Calculated properties

r²SCAN run on tetragonal AuFeZr4 (P4/mcc, #124) finished: elastic shear modulus = 28.9 GPa, elastic modulus = 79.7 GPa, Poisson's ratio (μ) = 0.38, density ρ = 8.46 g/cm³, hydrostatic bulk modulus = 109 GPa, universal anisotropy = 1.1